First-principles data

Crystal, Case, Functional, Remark, Result
(110)-oriented Si with an otherwise H-saturated surface, "reaction SiH2Br2(g) → SiH2Br* + Br* (dissociative adsorption) at two bonded surface atoms (bare Si and bare Si), periodic cell with a 1.25 nm² cross section", RPBE//r²SCAN+rVV10, r2SCAN+rVV10 missed its lab check on barriers, "transition-state energy above the adsorbed reactants 0.03 eV; transition-state energy relative to the separated reactants 0.22 eV; activation barrier for the reverse reaction 1.69 eV; overall reaction barrier, taken as the largest uphill energy difference from any earlier to any later state 0.22 eV"
wurtzite-type GaN with yttrium substituted on 8.33% of the cation sites, "(0001) film, +2% biaxial strain, one Ga44Y4N48 SQS", r²SCAN, not checked against measurements, piezoelectrically stiffened longitudinal sound velocity along the c axis 7.38 km s⁻¹
GaN(0001)–HfO2 interface structure, Hf atom (bonded to 6 O at 2.00 to 2.20 Å; 1.9 Å into the amorphous HfO2 from the interface at the Ga face (0001) of GaN) in a stack, HSE, one small model of the interface, "hafnium partial atomic charge (IAO scheme, ground state) 1.56 e"
Mg interstitial in a-LaAlO3, electron chemical potential at midgap, r²SCAN, not checked against measurements; a learned potential made the glass, energetically favored charge state 2 e